DFT (r2SCAN) gives an O atom (bonded to 2 In and 1 Zn; 3.45 Å from the defect) at an O vacancy (charge +2; the missing O was bonded to 2 In and 1 Ga; nearest metals In at 2.2 Å, Ga at 2.5 Å, In at 2.5 Å, Zn at 3.4 Å and In at 3.9 Å) in amorphous phase of In-Ga-Zn-O with 1:1:2 cation stoichiometry (remark: not checked against measurements; a learned potential made the glass; includes a lasting rearrangement of the glass; without the cell's charged background, about 0.2 eV higher per unit of positive charge; with the core hole its sign may differ) a ΔE$_{B}$(O 1s, initial state) with respect to the pristine-film O average of 0.09 eV and a ΔE$_{B}$(O 1s, initial state) with respect to the same site in the defect-free cell of 0.38 eV.

DFT (r2SCAN) predicts that an O atom (bonded to 1 In, 1 Ga and 1 Zn; 3.42 Å from the defect) at interstitial H (charge -1; as H on metal; nearest metals Ga at 1.6 Å, In at 2.6 Å, Zn at 2.7 Å, In at 3.4 Å and Ga at 3.6 Å) in amorphous InGaZnO4 of low density (4.75 g/cm³) (remark: not checked against measurements; a learned potential made the glass; usually not the lowest form at this charge; without the cell's charged background, about 0.2 eV higher per unit of positive charge; with the core hole its sign may differ) has a ΔE$_{B}$(O 1s, initial state) with respect to the pristine-film O average of 0.07 eV and a ΔE$_{B}$(O 1s, initial state) with respect to the same site in the defect-free cell of -0.06 eV.

DFT (r2SCAN) gives an O atom (bonded to 2 In and 2 Ga; 3.32 Å from the defect) at an O vacancy (charge +2; the missing O was bonded to 1 In and 2 Ga; nearest metals Ga at 2.1 Å, In at 2.1 Å, Ga at 2.2 Å, Ga at 2.6 Å and Ga at 3.4 Å) in indium gallium oxide (amorphous, 1 In per 2 Ga) (remark: not checked against measurements; a learned potential made the glass; includes a lasting rearrangement of the glass; without the cell's charged background, about 0.2 eV higher per unit of positive charge; with the core hole its sign may differ) a ΔE$_{B}$(O 1s, initial state) with respect to the pristine-film O average of 0.28 eV and a ΔE$_{B}$(O 1s, initial state) with respect to the same site in the defect-free cell of -0.14 eV.

DFT (r2SCAN) gives an O atom (bonded to 2 Ga and 1 Zn; 2.93 Å from the defect) at an O vacancy (charge 0; the missing O was bonded to 2 Ga and 1 Zn; nearest metals Ga at 1.5 Å, Ga at 1.8 Å, Zn at 2.7 Å, Ga at 3.4 Å and Zn at 3.5 Å) in amorphous phase of In-Ga-Zn-O with 1:3:2 cation stoichiometry (remark: not checked against measurements; a learned potential made the glass; with the core hole its sign may differ) a ΔE$_{B}$(O 1s, initial state) with respect to the pristine-film O average of 0.18 eV and a ΔE$_{B}$(O 1s, initial state) with respect to the same site in the defect-free cell of -0.04 eV.